We ran DD-r²SCANH on CO₂ (space group I-42d) and found that its theoretical band gap Eg is 12.04 eV.